{"compound": "bare Al(111)", "system": "N atom (bonded to 2 C and Hf; one of 2 alike) of intact adsorbed Hf(NMe2)4, coverage 0.91 per nm²", "method": "r2SCAN+rVV10", "bond distance R(N–C) [Å]": 1.45, "bond distance R(N–Hf) [Å]": 2.03, "vertical distance above the highest heavy atom of the adsorbate-free surface [Å]": 4.0}
{"compound": "silicon", "system": "F_i, q = -1", "method": "HSE06", "onsite force constant Φii of the fluorine atom along any direction [eV/Å²]": 2.4}
{"compound": "amorphous In-Ga-Zn-O (In:Ga:Zn = 1:1:2)", "system": "O vacancy holding one H (charge 0; as H on metal; the missing O was bonded to 1 In and 3 Zn; nearest metals Zn at 1.7 Å, In at 1.9 Å, Zn at 2.1 Å, Zn at 2.6 Å and Zn at 3.5 Å)", "method": "HSE06", "remark": "not checked against measurements; a learned potential made the glass; it may ionize in a larger cell", "energy with respect to the mean of the two adjacent charge states (positive means this state is never stable) [eV]": 0.10}
{"compound": "β-gallium(III) oxide", "system": "Ti_Ga-N_O, lowest-energy structure taken separately for each charge", "method": "DD-r2SCAN", "remark": "the pair may not be bound; not checked against measurements", "relaxation volume ΔV_rel of the +1 charge state, Fermi energy at the valence band edge [Å3]": 3.7, "V_rel (q = +1, EF = CBM) [Å3]": 10.9}